[GGA-PBEsol] KNa2RbAg2Bi2 [Pm] (remark: doubtful: the cell and its end members may not have kept one structure): energy of mixing from K3RbAg2Bi2 and Na3RbAg2Bi2 in the Pm structure = 14.80 meV/atom
[BEEF-vdW] ordered MoGe0.5Si1.5 [P4mm]: density of states within about 0.2 eV of the Fermi level = 0.102 states/eV per atom
[PET-OMAD-S (machine-learned potential)] GaAl7N4As4 [R3m] (remark: without LO-TO splitting): highest zone-center phonon frequency = 715 cm-1
[PET-MAD-S 1.6 (machine-learned potential)] Sc4Au4CuAg3 [I4mm]: shear modulus (Hill average) = 40.14 GPa, Young's modulus (Hill average) = 106.6 GPa, highest zone-centre vibration of the computed cell = 235.0 cm⁻¹, energy of mixing from ScAuAg and ScAuCu in the P4/mmm structure = 8.323 meV/atom, Poisson's ratio (Hill average) = 0.328, longitudinal speed of sound in a polycrystal = 3.890 km/s